Calculated properties

NiOsO4 [Cmmm]
functional: PBEsol+DMFT at 600 K, paramagnetic
ratio of the DMFT effective mass to the band mass: 4.15
Sommerfeld coefficient γ per formula unit from DMFT: 20.9 mJ/(mol K²)
maximum DMFT instantaneous local moment √⟨m_z²⟩: 1.67 μB
largest long-lived local moment of the paramagnet along a single axis from dynamical mean-field theory: 1.35 μB
paramagnetic DMFT band gap: 0.0 eV